First-principles data

amorphous HfO2 with 6.7 OH per 100 Å² of surface, reaction Hf(NMe2)4 → HfC8H24N4(H)* (in which the surface's O-H bond parts, with what it took from the surface in brackets; Hf(NMe2)4 = tetrakis(dimethylamido)hafnium) at a full inhibitor layer of (3-aminopropyl)triethoxysilane (bound by APTES + H* → SiC7H18NO2* + C2H6O; 1.7 per nm²), less one molecule per cell,, surface cell area 1.19 nm² by r2SCAN+rVV10 (remark: not checked against measurements; from a constrained structure, not a true saddle; one patch of a glass that a learned potential made; the reference layer relaxed to a lower form) → transition-state energy (relative to the separated reactants) -1.11 eV, activation barrier (from the adsorbed state) 0.35 eV
TiN(111) with 1 ML of O in the next N positions and H on 1/3 of the O, holding the O-MoF5* left by O-H* + MoF6 → O-MoF5* + HF, reaction MoF5* + H2 → MoHF4* + HF, surface cell area 0.93 nm² by RPBE//r2SCAN+rVV10 (remark: not checked against measurements) → activation barrier (from the adsorbed state) 1.61 eV, transition-state energy (relative to the separated reactants) 1.60 eV, reaction energy (from the separated reactants to the adsorbed products) 0.86 eV, reaction energy (from the separated reactants to the separated products) 0.85 eV, desorption energy of the gaseous product -0.01 eV